HSE06@PBE gives a 2D slab of NbAlAs₂Br₂ (isotropic in-plane strain of +1.6%) a calculated band gap of 1.17 eV. PET-OMAD-S (machine-learned potential) predicts that ScSbSTe₂ [Cm] has a bulk modulus of 23 GPa. r2SCAN gives Al₂LuYO₆ [I-42m] (fixed LaLuAl₂O₆ cell) a calculated smallest direct gap of 4.259 eV. LDA predicts that ordered Mg₀.₃₇₅Zn₀.₆₂₅O [Pm] (uniaxially strained by -2% along [001]) has a calculated smallest direct gap of 1.565 eV. MACE-MPA-0 (machine-learned potential) predicts that TaZr₃Ba₄O₁₂ [Im-3m] has a lowest optical phonon at the zone centre (negative if imaginary) of 74.04 cm⁻¹. PBE+D3(BJ) predicts that HfSnS4 [P-3m1] (+0.8% biaxial strain in the (0001) plane) (remark: without LO-TO splitting) has a top optical phonon of 350 cm-1. Stillinger-Weber (force field) predicts that ZnHgSeTe [P3m1] (remark: without LO-TO splitting) has a top optical phonon of 306 cm-1. WC gives Mn₂GdSb₂ [P-3m1] a net moment of 3.01 μB/atom. LDA gives HfSSe [P3m1] (-4.5% uniaxial strain along [0001], other dimensions held) an energy relative to the unstrained cell of 10.28 meV/atom and a uniaxial stress, positive in tension of -3.287 GPa. MACE-MPA-0 (machine-learned potential) predicts that stishovite (SiO2) [P42/mnm] has an energy relative to the Ima2 structure of 199.8 meV/atom. r²SCAN+rVV10 gives a 2D slab of ordered CrI₀.₅Br₂.₅ a net moment of 0.75 μB/atom. LDA predicts that AlB₃As₄ [P-43m] (biaxially strained by -4.5% in the (001) plane) has a hole mass (harmonic mean over directions) of 0.239 m_e.